DFT results

| crystal | system | theory | remark | thermodynamic transition level ε(0/-1) relative to the valence band maximum of amorphous La2O3 [eV] |
|---|---|---|---|---|
| an O vacancy near the interface of amorphous La2O3 on amorphous SiO2 | 4.0 Å into the amorphous La2O3 from interface 2, at a site bonded to 4 La | TASK | one site in one model; the same calculation in HSE06 missed its lab check | 3.77 |